Calculated properties

rhombohedral CdAlAsS (space group R3m, rhombohedral) by HSE06 => calculated direct gap Eg,dir 2.145 eV, harmonic average of the effective mass of holes over crystal directions 0.287 m₀
monoclinic MgNi2O3 (space group C2/m, monoclinic) by HSE06 (remark: doubtful) => harmonic average of the effective mass of holes over crystal directions 1.142 m₀
Ge5S4Te (space group C2/m) by HSE06 => calculated VBM–CBM gap 0.37 eV
tetragonal SnNb2GaSb2 (space group P-4m2, tetragonal) by MS2 => DOS near EF (about ±0.2 eV) 0.397 states/eV per atom
monoclinic Zn2CdHgS3Se (space group Pm, monoclinic), -2.4% (001) biaxial strain by PET-OMAD-S (machine-learned potential) => cell volume per atom 22.1 Å^3/atom
Ag2Te2Se (space group C2/m) by PBEsol => unit cell dimension a 7.209 Å, cell length b 4.083 Å, cell length c 8.908 Å, mass density 7.239 g cm⁻³, mean NN distance 2.753 Å, lattice angle β of the conventional cell 105.8 °
rhombohedral Na2InRhCl6 (space group R3, rhombohedral) by HSE06 => calculated VBM–CBM gap 2.78 eV
half-Heusler ScPdSb (space group F-43m), +1.5% biaxial strain in the (001) plane by HSE12 => calculated direct gap Eg,dir 1.472 eV
tetragonal LaYCuZn (space group P4mm, tetragonal) by r²SCAN => mass density 6.328 g cm⁻³, mean NN distance 3.049 Å, unit cell dimension a 3.577 Å, cell length c 7.315 Å, average Cu-site bond length (13 nearest neighbors) 3.254 Å
rhombohedral potassium lanthanum sulfide (space group R-3m, rhombohedral), -3% axial strain in the [1-100] direction by HSE06 => frequency of the lowest Γ-point optical mode (negative values denote imaginary frequencies) 90.62 1/cm
rhombohedral Mg2NH (space group R-3m, rhombohedral) by vdW-DF => calculated direct gap Eg,dir 1.934 eV
GeSi2 (space group I-4m2), +2.4% uniaxial strain along [001], other dimensions held by PBEsol => calculated direct gap Eg,dir 0.601 eV
monoclinic HgN2 (space group C2/m, monoclinic) by rev-vdW-DF2 => cell volume per atom 26.0 Å^3/atom
trigonal Ca2MgS3 (space group P-3m1, trigonal) by PBEsol => static k value 12.8
Cu2O (space group Pn-3m) by LDA => calculated VBM–CBM gap 0.57 eV; vs measured: band gap = 2.16 eV
MnF3 (space group Pm-3m) by optB88-vdW => frequency of the lowest Γ-point optical mode (negative values denote imaginary frequencies) 182.7 1/cm
orthorhombic ordered Sr0.5Ca0.5N6 (space group F222, orthorhombic) by r²SCAN => cell volume per atom 14.0 Å^3/atom
cubic indium(II) telluride (space group Fm-3m, cubic) by PBEsol (remark: without LO-TO splitting) => highest Γ-point phonon frequency 89 1/cm
monoclinic ordered Ga0.25Al0.75N (space group C2/m, monoclinic), -2% (001) biaxial strain by r²SCAN => total energy per atom referenced to zero strain 13.31 meV/atom, ⟨σ∥⟩ (tension positive) -12.78 GPa
MgLa2GeO6 (space group R-3), at 20 GPa by r²SCAN => frequency of the lowest Γ-point optical mode (negative values denote imaginary frequencies) 46.54 1/cm
MgSnP2 (space group I-42d) by DD-r2SCANH => calculated VBM–CBM gap 2.28 eV
AuSn2 (space group R-3m) by optB88-vdW (remark: without LO-TO splitting) => highest Γ-point phonon frequency 96 1/cm
Na2AgPO4 (space group I-42m) by PBEsol => c13 50.01 GPa, c33 86.39 GPa, c44 24.17 GPa, Hill-averaged Poisson ratio 0.355, polycrystalline longitudinal sound velocity 5.011 km/s, vt (polycrystal) 2.373 km/s
rhombohedral B4AlPSb4 (space group R3m, rhombohedral) by PBEsol => cell volume per atom 18.2 Å^3/atom
tetragonal BaTiN2 (space group I-42d, tetragonal) by WC (remark: doubtful: it includes the strain energy of another functional's geometry) => formation energy per atom -1.37 eV atom⁻¹
Cr7Ir (space group I4/mmm) by r²SCAN (remark: doubtful) => DOS near EF (about ±0.2 eV) 0.566 states/eV per atom, spin polarization around the Fermi energy 86.68 %, max. atomic spin moment ms 2.825 Bohr magnetons
tetragonal Cd2AsI (space group I-42d, tetragonal) by HISS => K0 33 GPa
trigonal Sn3Se4Te2 (space group P3m1, trigonal), 3 GPa by HSE06+D3(BJ) => DOS near EF (about ±0.2 eV) 0.095 states/eV per atom
tetragonal Na2CdSbH (space group P4/mmm, tetragonal) by PET-MAD-S 1.6 (machine-learned potential) => cell volume per atom 19.4 Å^3/atom
orthorhombic Al2In2PAsSb2 (space group Fmm2, orthorhombic) by r2SCAN+D3(BJ) => calculated direct gap Eg,dir 0.672 eV
Sr2GeO4 (space group Ama2), -2% biaxial strain in the (010) plane by LDA => calculated VBM–CBM gap 3.12 eV
tetragonal MgCd2WN4 (space group I-42m, tetragonal) by PBEsol => formation energy per atom -0.32 eV atom⁻¹